Formula & Space group & Theory & Result \\
\hline
Ag$_{2}$ClI & P4mm, No. 99 & PBE+D3(BJ) & hole effective mass m$_{h}$* harmonically averaged over directions 0.796 m_e \\
magnesium cadmium sulfide (MgCd$_{2}$S$_{3}$) & P6$_{3}$mc, No. 186 & LDA & hole effective mass m$_{h}$* harmonically averaged over directions 0.390 m_e \\
CsPbClI$_{2}$ & Pmmm, No. 47 & RPBE+D3 & hole effective mass m$_{h}$* harmonically averaged over directions 0.431 m_e \\
strontium calcium sulfide (SrCaS$_{2}$) & P4/mmm, No. 123 & rVV10 & hole effective mass m$_{h}$* harmonically averaged over directions 0.508 m_e; arithmetic mean of the Voigt and Reuss shear moduli 36.85 GPa; isotropic Young's modulus in the Voigt–Reuss–Hill (VRH) scheme 90.55 GPa; single-crystal elastic constant C11 102.0 GPa; single-crystal elastic constant C12 44.22 GPa \\